## tetragonal CaIrSn<sub>3</sub> intermetallic [I4mm, tetragonal], (100) surface plane, 7.1 Å thick layer
HSE06 results
remark: doubtful: it includes the strain energy of another functional's geometry
surface energy γ: 0.76 J/m^2

## tetragonal Nb<sub>3</sub>Ru<sub>7</sub>Ir<sub>2</sub> intermetallic [P-4m2, tetragonal], neutral Ru monovacancy (VRu) (site 1 of 4), calculated in a cell of 48 atoms
PBEsol results
average DOS within approximately ±0.4 eV of the Fermi level: 0.970 states/eV per atom

## WNi3 [P63/mmc]
EAM (force field) results
volume: 11.7 Å^3/atom

## Co2PtNi [I4/mmm], (100) surface, 3.6 Å film
WC results
WF: 4.81 eV

## Ti2GaGe3 [Amm2], (010) surface, 10.9 Å film
r2SCAN+SOC results
computed energy gap: 0.00 eV

## monoclinic Al<sub>4</sub>PAsSb<sub>2</sub>(010) slab [Cm, monoclinic], 6.2 Å thick layer
HSE06 results
electron affinity (EA): 4.87 eV

## In5AsSb4 [I-4], (100) surface, 5.1 Å film
WC results
remark: doubtful: it includes the strain energy of another functional's geometry
surface energy γ: 0.69 J/m^2

## Sc3Pd2Zn3 [P-62m], (10-10) surface, 11.9 Å film
HSE06 results
average DOS within approximately ±0.2 eV of the Fermi level: 0.643 states/eV per atom

## tetragonal HfTaNb intermetallic [I4mm, tetragonal]
PBEsol results
lowest zone-centre optic mode frequency (negative when imaginary): 111.6 cm⁻¹

## tetragonal AuCuIn intermetallic [I4/mmm, tetragonal], (001) surface plane, 13.6 Å thick layer
HSE06 results
remark: doubtful: it includes the strain energy of another functional's geometry
surface energy γ: 0.72 J/m^2

## Y2IrPdC [P4/mmm]
vdW-DF-cx results
average DOS within approximately ±0.4 eV of the Fermi level: 0.411 states/eV per atom

## orthorhombic hafnium molybdenum nitride (HfMoN<sub>2</sub>) [Pnma, orthorhombic], (010) surface plane, 7.5 Å thick layer
optPBE-vdW results
WF: 4.17 eV

## rhombohedral zirconium oxide (Zr<sub>4</sub>O) [R-3, rhombohedral], neutral O monovacancy (VO) (site 2 of 2), calculated in a cell of 30 atoms
HSE06 results
average DOS within approximately ±0.4 eV of the Fermi level: 0.451 states/eV per atom

## triclinic TaW intermetallic [P-1, triclinic], neutral W monovacancy (VW) (site 4 of 4), calculated in a cell of 32 atoms
vdW-DF results
average DOS within approximately ±0.4 eV of the Fermi level: 0.818 states/eV per atom

## tetragonal MnNi<sub>4</sub>Si<sub>2</sub>Ge<sub>4</sub> [I-42m, tetragonal]
PBEsol results
heat of formation: -0.18 eV atom⁻¹

## YMn2B2 [I4/mmm]
PET-OMat-S (machine-learned potential) results
remark: without LO-TO splitting
highest-frequency Γ mode without LO–TO splitting: 532 cm⁻¹

## cubic Sr<sub>2</sub>AlNbO<sub>6</sub> (strontium aluminum niobate) [Fm-3m, cubic], Na incorporated on the Nb sublattice (NaNb), site fraction 1/4
r2SCAN results
energy of substitution: 13.67 eV

## monoclinic Hf<sub>3</sub>Zr<sub>2</sub>C<sub>3</sub>N<sub>2</sub> [Cm, monoclinic], P incorporated on the C sublattice (PC) (site 3 of 3), site fraction 1/9
r2SCAN+rVV10+SOC results
remark: doubtful: it includes the strain energy of another functional's geometry
energy of substitution: 1.12 eV

## AgRh3NiPt4 [Fmm2]
PET-OMat-S (machine-learned potential) results
polycrystalline shear modulus in the Voigt-Reuss-Hill approximation: 76.24 GPa
Hill Young's modulus E<sub>H</sub>: 203.7 GPa
highest zone-center phonon frequency of the computed cell: 207.0 cm⁻¹
energy relative to the composition-weighted average of AgRh<sub>3</sub>Pt<sub>5</sub> and AgRh<sub>3</sub>Ni<sub>5</sub> in their Fmm2 forms: -8.384 meV atom⁻¹
Hill-averaged Poisson ratio: 0.336
isotropic aggregate V<sub>P</sub>: 4.443 km/s

## tetragonal barium copper phosphide (BaCu<sub>2</sub>P<sub>2</sub>) [P4/nmm, tetragonal], neutral Ba monovacancy (VBa), 30-atom cell, chemical potentials of the pure elements
r2SCAN+SOC results
remark: doubtful: it includes the strain energy of another functional's geometry
ΔE<sub>f</sub>: 4.12 eV

## monoclinic Au<sub>6</sub>Ag<sub>2</sub>Zn<sub>3</sub> intermetallic [C2/m, monoclinic], (100) surface plane, 4.6 Å thick layer
PBEsol results
WF: 4.79 eV

## trigonal Fe<sub>2</sub>Co<sub>2</sub>PtNi intermetallic [P-3m1, trigonal], (10-10) surface plane, 3.5 Å thick layer
r2SCAN results
net spin moment: 1.89 μB/atom

## monoclinic Si<sub>5</sub>C [Cm, monoclinic], Al incorporated on the Si sublattice (AlSi) (site 3 of 10), site fraction 1/30
r2SCAN results
length of lattice vector a: 11.86 Å
cell parameter along the b axis: 3.532 Å
lattice parameter c: 10.32 Å
mean dopant–neighbour distance over the 2 closest atoms: 2.068 Å
change in cell volume per atom: 0.147 %

## monoclinic YFe<sub>4</sub>Ni<sub>8</sub> intermetallic [C2/m, monoclinic], neutral Ni monovacancy (VNi) (14-fold site), calculated in a cell of 26 atoms
HSE06 results
average DOS within approximately ±0.4 eV of the Fermi level: 0.255 states/eV per atom
spin polarization near E<sub>F</sub>: -7.62 %
total spin moment per cell: 34.8 μB
largest on-site spin moment: 3.290 μB

## Nb3WSe8, neutral W-on-Nb antisite (site 3 of 3) in a sheet, 36-atom cell
r2SCAN results
average DOS within approximately ±0.4 eV of the Fermi level: 0.479 states/eV per atom

## tetragonal Ni<sub>4</sub>RhAl<sub>5</sub> intermetallic [P4/mmm, tetragonal]
MACE-MPA-0 (machine-learned potential) results
volume: 12.3 Å^3/atom

## Ca2SnO4 [Pbam], Rh substituting for Ca, 1 in 8
HSE06 results
computed occupied-unoccupied gap: 2.894 eV
total spin moment per cell: 3 μB
largest on-site spin moment: 2.402 μB

## tetragonal zirconium tantalum carbide (Zr<sub>4</sub>TaC<sub>4</sub>) [I4/m, tetragonal], (100) surface plane, 3.6 Å thick layer
HSE06 results
remark: doubtful: it includes the strain energy of another functional's geometry
surface energy γ: 2.61 J/m^2

## tetragonal Sr<sub>4</sub>CaB<sub>3</sub>PN<sub>5</sub> [P4/mmm, tetragonal], near configuration
r2SCAN results
shortest P···P pair distance d<sub>min</sub>: 3.397 Å

## tetragonal BaY<sub>4</sub>In<sub>5</sub> intermetallic [P4/mmm, tetragonal], (110) surface plane, 10.7 Å thick layer
WC results
average DOS within approximately ±0.2 eV of the Fermi level: 0.765 states/eV per atom

## monoclinic Mg<sub>3</sub>Cd<sub>3</sub>S<sub>4</sub>Te<sub>2</sub> [Cm, monoclinic], Li incorporated on the Mg sublattice (LiMg) (site 1 of 3), site fraction 1/9
HSE06 results
computed largest eigenvalue gap in the neighborhood of the Fermi level: 1.621 eV
computed occupied-unoccupied gap: 0.000 eV

## RuCo2CuAl4 [P4/mmm], Au substituting for Co (site 1 of 2), 1 in 8
vdW-DF-cx results
remark: doubtful: it includes the strain energy of another functional's geometry
energy of substitution: 0.63 eV